First-principles data

compound, symmetry, system, method, remark, result
FeCuC5N6O, I4mm, -2.4% biaxial strain in the (001) plane, DFT-HSE06, doubtful: two programs disagree under PBEsol, shortest N–neighbor distance in the first coordination shell 1.112 Å
B4N3P, Cm, -, DFT-r2SCAN, -, shortest N–neighbor distance in the first coordination shell 1.560 Å; distance from nitrogen to the furthest atom in its first coordination sphere 1.695 Å
α-N, Pa-3, at p = 3 GPa, HSE06+D3, doubtful: two programs disagree under rVV10, shortest N–neighbor distance in the first coordination shell 1.100 Å; distance from nitrogen to the furthest atom in its first coordination sphere 1.100 Å; volume change -25.15 %
monoclinic C2N2NiSSe, Cm, -, r2SCAN+rVV10, -, shortest N–neighbor distance in the first coordination shell 1.162 Å; distance from nitrogen to the furthest atom in its first coordination sphere 1.166 Å
monoclinic Al2In2N3Sb, Pm, -, DFT-r2SCAN, -, shortest N–neighbor distance in the first coordination shell 1.849 Å; distance from nitrogen to the furthest atom in its first coordination sphere 2.003 Å
monoclinic Al2InN4Sc, C2/m, -, DFT-r2SCAN, -, shortest N–neighbor distance in the first coordination shell 2.063 Å; distance from nitrogen to the furthest atom in its first coordination sphere 2.270 Å
monoclinic AlInN4Sc2, Pm, -, DFT-r2SCAN, -, shortest N–neighbor distance in the first coordination shell 1.884 Å; distance from nitrogen to the furthest atom in its first coordination sphere 2.208 Å
CoSb2-type IrN2, -, -, DFT-HSE06, -, shortest N–neighbor distance in the first coordination shell 1.415 Å; distance from nitrogen to the furthest atom in its first coordination sphere 1.415 Å